Within PBE, rubidium copper manganese nitride (RbCuMnN₂) (space group P4̄m2) (at 4.5 GPa) is found to have a density of states within about 0.2 eV of the Fermi level of 0.427 states/eV per atom, a spin polarisation near the Fermi level of 71.14 % and a largest spin moment on one atom of 2.557 μB.

molybdenum rhenium selenide (MoReSe₄) (space group Cm) was studied in optB88-vdW, where its density of states within about 0.2 eV of the Fermi level equals 0.497 states/eV per atom.

Li2NiIn (space group F-43m) was studied in PBEsol, where its density of states within about 0.2 eV of the Fermi level equals 0.460 states/eV per atom and its mean Fermi velocity equals 6.853 10⁵ m/s.

Hf₂Ti₃C₂N₃ (space group I4/mmm) (under biaxial strain of +2.4% in the (001) plane, other dimensions fixed) was studied in PBE, where its density of states within about 0.2 eV of the Fermi level equals 0.381 states/eV per atom, its energy relative to the unstrained cell equals 21.62 meV/atom and its mean in-plane stress, positive in tension equals 12.71 GPa.

Within r²SCAN, ordered Hf₀.₅Zr₀.₅Si (space group Cmmm) (using the HfTiSi₂ cell parameters) is found to have a density of states within about 0.2 eV of the Fermi level of 0.383 states/eV per atom and a mean Fermi velocity of 5.244 10⁵ m/s.

barium chromium antimonide (BaCrSb₂) (space group I4/mmm) (at 2 GPa) was studied in optB88-vdW, where its density of states within about 0.2 eV of the Fermi level equals 0.729 states/eV per atom and its largest spin moment on one atom equals 3.201 μB.

Within LDA, scandium aluminum phosphide (Sc₂AlP₃) (space group P6̄m2) is found to have a density of states within about 0.2 eV of the Fermi level of 0.190 states/eV per atom.

Within PBE, hafnium copper zinc silicide (Hf₂CuZnSi₄) (space group P4̄m2) is found to have a density of states within about 0.2 eV of the Fermi level of 0.146 states/eV per atom.

Within LDA, B2 ZnAu (space group Pm-3m) is found to have a density of states within about 0.2 eV of the Fermi level of 0.234 states/eV per atom and a mean Fermi velocity of 15.28 10⁵ m/s.

strontium zinc germanide (SrZn₂Ge₂) (space group I4/mmm) (at 0.5 GPa) was studied in PBE, where its density of states within about 0.2 eV of the Fermi level equals 0.241 states/eV per atom.

Within PBE+D3(BJ), SnVSSe₃ (space group Pm) (using the VPtSSe₃ cell parameters) is found to have a density of states within about 0.2 eV of the Fermi level of 0.550 states/eV per atom, a spin polarisation near the Fermi level of 57.88 % and a largest spin moment on one atom of 1.087 μB.

Within TPSS, titanium tantalum carbide (TiTaC₂) (space group R3m) is found to have a density of states within about 0.2 eV of the Fermi level of 0.348 states/eV per atom and a mean Fermi velocity of 5.016 10⁵ m/s.

titanium niobium germanide (TiNbGe₂) (space group Cmmm) was studied in LAK, where its density of states within about 0.2 eV of the Fermi level equals 0.481 states/eV per atom and its mean Fermi velocity equals 4.472 10⁵ m/s.

Within PBE, Pt2GeSi (space group Pmn21) (+1.5% uniaxial strain along [010], other dimensions held) is found to have a density of states within about 0.2 eV of the Fermi level of 0.236 states/eV per atom.

Within r²SCAN, Ru5Rh (space group C2/m) (+2.4% biaxial strain in the (001) plane, other dimensions held) is found to have a density of states within about 0.2 eV of the Fermi level of 1.099 states/eV per atom, an energy relative to the unstrained cell of 36.05 meV/atom and a mean in-plane stress, positive in tension of 16.79 GPa.

TaNbCSi (space group R3m) (using the HfTaCSi cell parameters) was studied in PBE, where its density of states within about 0.2 eV of the Fermi level equals 0.690 states/eV per atom and its mean Fermi velocity equals 4.873 10⁵ m/s.

intermetallic PtCoAl₂ (space group P4/mmm) was studied in LAK, where its density of states within about 0.2 eV of the Fermi level equals 0.294 states/eV per atom, its mean Fermi velocity equals 7.627 10⁵ m/s, its spin polarisation near the Fermi level equals 10.19 % and its largest spin moment on one atom equals 1.153 μB.

BC8 Ge was studied in LDA, where its density of states within about 0.2 eV of the Fermi level equals 0.201 states/eV per atom.

intermetallic CaPtCdSn (space group Amm2) (-3% (010) biaxial strain) was studied in PBEsol (remark: doubtful: the k-mesh, or the interpolation on it, may be too coarse), where its density of states within about 0.2 eV of the Fermi level equals 0.321 states/eV per atom.

Within LDA+U, AuInHf2O6 (space group P4/mmm) (remark: doubtful) is found to have a density of states within about 0.2 eV of the Fermi level of 0.264 states/eV per atom.

NbBiSe₂Te₂ (space group P6̄m2) was studied in PBEsol, where its density of states within about 0.2 eV of the Fermi level equals 0.648 states/eV per atom.

Within PBE, intermetallic Ni₂CuSn (space group P6̄m2) is found to have a density of states within about 0.2 eV of the Fermi level of 0.589 states/eV per atom, an elastic constant C11 of 110.3 GPa, an elastic constant C12 of 125.9 GPa, an elastic constant C13 of 96.69 GPa, an elastic constant C33 of 174.9 GPa and an elastic constant C44 of 41.52 GPa.

Measurements on YFe2 (Fd-3m) find an ordered moment of 1.77 μB (cubic, for Fe, from net magnetization and neutron Y moment). Within PBE, C15 YFe2 (space group Fd-3m) is found to have a density of states within about 0.2 eV of the Fermi level of 1.064 states/eV per atom, a spin polarisation near the Fermi level of -8.82 % and a largest spin moment on one atom of 1.934 μB.

Ni2GeSi (space group Pmc21) (+3% uniaxial strain along [001], other dimensions held) was studied in PBE, where its density of states within about 0.2 eV of the Fermi level equals 0.316 states/eV per atom and its uniaxial stress, positive in tension equals 6.763 GPa.

tungsten nitride (WN) (space group P6₃mc) was studied in r2SCAN+rVV10, where its density of states within about 0.2 eV of the Fermi level equals 0.660 states/eV per atom and its mean Fermi velocity equals 3.715 10⁵ m/s.

Within LDA, tin vanadium germanide (SnVGe₂) (space group P4̄m2) (using the SnSiGe₂ cell parameters) is found to have a density of states within about 0.2 eV of the Fermi level of 0.782 states/eV per atom, a mean Fermi velocity of 2.463 10⁵ m/s, a spin polarisation near the Fermi level of 56.99 % and a largest spin moment on one atom of 0.719 μB.

intermetallic FeMn₃Zn₄ (space group P4/mmm) (under biaxial strain of +3% in the (001) plane, other dimensions fixed) was studied in PBE+rVV10L, where its density of states within about 0.2 eV of the Fermi level equals 0.667 states/eV per atom, its spin polarisation near the Fermi level equals -45.43 % and its largest spin moment on one atom equals 3.029 μB.

A sheet of ReWTe4 was studied in WC, where its density of states within about 0.2 eV of the Fermi level equals 0.323 states/eV per atom.

Within PBE, calcium lead tin oxide (Ca₂PbSnO₆) (space group P4/mmm) is found to have a density of states within about 0.2 eV of the Fermi level of 0.044 states/eV per atom.

When Ir (Fm-3m) is measured, the shear modulus is 210 GPa (fcc, 293 K), the Young's modulus is 524 GPa (fcc), the C11 is 600 GPa (single crystal, 294 K) and the C12 is 242 GPa (fcc, 298 K). Within PBEsol, face-centered cubic Ir is found to have a density of states within about 0.2 eV of the Fermi level of 0.890 states/eV per atom, a mean Fermi velocity of 8.065 10⁵ m/s, a shear modulus (Hill average) of 245.2 GPa, a Young's modulus (Hill average) of 608.5 GPa, an elastic constant C11 of 650.4 GPa and an elastic constant C12 of 262.0 GPa.

HgSnSeTe (space group Pmm2) (under uniaxial strain of +4.5% in the [010] direction, other dimensions fixed) was studied in PBE+D3(BJ), where its density of states within about 0.2 eV of the Fermi level equals 0.251 states/eV per atom, its mean Fermi velocity equals 6.873 10⁵ m/s, its energy relative to the unstrained cell equals 16.11 meV/atom and its uniaxial stress, positive in tension equals 3.916 GPa.

Within r²SCAN, titanium tungsten nitride (TiWN₂) (space group P6̄m2) is found to have a density of states within about 0.2 eV of the Fermi level of 0.160 states/eV per atom and a mean Fermi velocity of 2.592 10⁵ m/s.